Calculated properties

Ti8PdSi2Sb4 (space group I-42m) | r²SCAN | smallest silicon–silicon separation d_min 2.49 Å | nearest-neighbour Ti–Si distance 2.58 Å | nearest-neighbour Pd–Sb distance 2.62 Å
SrPdAgGa2 (space group P4/nmm) | r²SCAN | nearest-neighbour Pd–Ga distance 2.51 Å | nearest-neighbour Ag–Ga distance 2.66 Å | nearest-neighbour Sr–Ag distance 3.36 Å
weberite-type Ag2CoGaF7 | r²SCAN+U | nearest-neighbour Ga–F distance 1.88 Å | nearest-neighbour Co–F distance 2.01 Å | nearest-neighbour Ag–F distance 2.37 Å
CuAl2Te3I (space group Cm) | r²SCAN+rVV10 | nearest-neighbour Al–I distance 2.55 Å | nearest-neighbour Cu–Te distance 2.55 Å | nearest-neighbour Al–Te distance 2.61 Å
K4Ce3ZrS8 (space group R-3m) | r²SCAN+rVV10 | nearest-neighbour Zr–S distance 2.68 Å | nearest-neighbour Ce–S distance 2.85 Å | nearest-neighbour K–S distance 3.14 Å
Ag2Te3 (space group R-3m) | r²SCAN+rVV10 | nearest-neighbour Ag–Te distance 2.86 Å
Cs2ZnNp2S6 (space group C2/m) | r²SCAN+rVV10 | nearest-neighbour Zn–S distance 2.39 Å | nearest-neighbour Np–S distance 2.66 Å | nearest-neighbour Cs–S distance 3.45 Å
Cr4PuSe8 (space group R-3m) | r²SCAN | nearest-neighbour Cr–Se distance 2.51 Å | nearest-neighbour Pu–Se distance 2.82 Å
BaMgSnAs2 (space group Cmc21) | r²SCAN+rVV10 | nearest-neighbour Mg–As distance 2.63 Å | nearest-neighbour Sn–As distance 2.74 Å | nearest-neighbour Ba–As distance 3.27 Å
Sr2LaRuO6 (space group P21/c) | r²SCAN | nearest-neighbour Ru–O distance 1.96 Å | nearest-neighbour La–O distance 2.36 Å | nearest-neighbour Sr–O distance 2.53 Å
Cu3Ag (space group P21/m) | r²SCAN | smallest copper–copper separation d_min 2.45 Å | nearest-neighbour Cu–Ag distance 2.63 Å
LaPa3N6 (space group P21/m) | r²SCAN | nearest-neighbour Pa–N distance 2.23 Å | nearest-neighbour La–N distance 2.52 Å
Y4PNSe2 (space group P2/m) | r²SCAN | nearest-neighbour Y–N distance 2.52 Å | nearest-neighbour Y–P distance 2.71 Å | nearest-neighbour Y–Se distance 2.86 Å
K2PbSnS4 (space group Pmn21) | r²SCAN+rVV10 | nearest-neighbour Sn–S distance 2.39 Å | nearest-neighbour Pb–S distance 2.59 Å | nearest-neighbour K–S distance 3.04 Å
Ce2Br5Cl (space group Pm) | r²SCAN+U | nearest-neighbour Ce–Cl distance 2.93 Å | nearest-neighbour Ce–Br distance 3.05 Å
CuNi2Fe3(PO4)6 (space group R3) | r²SCAN+U | nearest-neighbour P–O distance 1.52 Å | nearest-neighbour Fe–O distance 1.90 Å | nearest-neighbour Cu–O distance 1.93 Å | nearest-neighbour Ni–O distance 2.10 Å
Rb3Y(AsO4)2 (space group P-3m1) | r²SCAN | nearest-neighbour As–O distance 1.65 Å | nearest-neighbour Y–O distance 2.24 Å | nearest-neighbour Rb–O distance 2.68 Å
Ca10(AsO4)6(CO3) (space group P1) | r²SCAN | nearest-neighbour C–O distance 1.27 Å | nearest-neighbour As–O distance 1.68 Å | nearest-neighbour Ca–O distance 2.29 Å
MgSnP14 (space group Pnma) | r²SCAN | smallest phosphorus–phosphorus separation d_min 2.18 Å | nearest-neighbour Mg–P distance 2.58 Å | nearest-neighbour Sn–P distance 2.68 Å
Li4AgBr5 (space group P3m1) | r²SCAN+rVV10 | nearest-neighbour Li–Br distance 2.51 Å | nearest-neighbour Ag–Br distance 2.65 Å
LiAcMgPt2 (space group I-4m2) | r²SCAN | nearest-neighbour Li–Pt distance 2.69 Å | nearest-neighbour Mg–Pt distance 2.69 Å | nearest-neighbour Ac–Pt distance 3.22 Å
KAg2IrCl6 (space group R-3) | r²SCAN+rVV10 | nearest-neighbour Ir–Cl distance 2.35 Å | nearest-neighbour Ag–Cl distance 2.65 Å | nearest-neighbour K–Cl distance 3.09 Å
BaAu2GeTe4 (space group I222) | r²SCAN+rVV10 | nearest-neighbour Ge–Te distance 2.61 Å | nearest-neighbour Au–Te distance 2.62 Å | nearest-neighbour Ba–Te distance 3.59 Å
Y2Ti2Co15 (space group R-3m) | r²SCAN | smallest cobalt–cobalt separation d_min 2.40 Å | nearest-neighbour Ti–Co distance 2.53 Å | nearest-neighbour Y–Co distance 2.88 Å
Ca4CuAgN2 (space group Amm2) | r²SCAN | nearest-neighbour Ca–N distance 2.38 Å | nearest-neighbour Cu–Ag distance 2.69 Å
C26H10F2N4Se2 (space group P-1) | r²SCAN+rVV10 | nearest-neighbour C–H distance 1.08 Å | nearest-neighbour C–N distance 1.16 Å | nearest-neighbour C–F distance 1.33 Å | smallest carbon–carbon separation d_min 1.35 Å | nearest-neighbour C–Se distance 1.88 Å
PdAu2Zn (space group I4/mmm) | r²SCAN | nearest-neighbour Pd–Zn distance 2.70 Å | nearest-neighbour Pd–Au distance 2.77 Å | smallest gold–gold separation d_min 2.84 Å
NaVMo2O8 (space group C2/m) | r²SCAN+U | nearest-neighbour Mo–O distance 1.71 Å | nearest-neighbour V–O distance 1.99 Å | nearest-neighbour Na–O distance 2.43 Å
CaLaON (space group R3m) | r²SCAN | nearest-neighbour La–N distance 2.45 Å | nearest-neighbour Ca–O distance 2.50 Å
Sr3Ce2HfAs6 (space group C2/m) | r²SCAN+rVV10 | nearest-neighbour Hf–As distance 2.78 Å | nearest-neighbour Ce–As distance 2.91 Å | nearest-neighbour Sr–As distance 3.11 Å
Pd8AuZn2 (space group C2/m) | r²SCAN | nearest-neighbour Pd–Zn distance 2.63 Å | nearest-neighbour Pd–Au distance 2.73 Å
C9H5Cl2NO (space group P2/c) | r²SCAN+rVV10 | nearest-neighbour H–O distance 1.00 Å | nearest-neighbour C–H distance 1.08 Å | nearest-neighbour C–N distance 1.32 Å | nearest-neighbour C–O distance 1.33 Å | smallest carbon–carbon separation d_min 1.37 Å | nearest-neighbour C–Cl distance 1.73 Å